Simulation summary

We ran B2GP-PLYP-D3(BJ)//ωB97X-D3(BJ) on gaseous ZrI3 (name: zirconium triiodide) and found that its vertical ionisation energy (VIE) is 7.32 eV.
When the anatase polymorph of TiO2 (epitaxial (100) film at -0.5% misfit strain, orthorhombic Imma) is calculated with r2SCAN+rVV10 (remark: not checked against measurements), the energy of the strained cell relative to the stress-free cell is 1.6 meV per formula unit and the mean of the two in-plane principal stresses (tension taken as positive) is -1.6 GPa.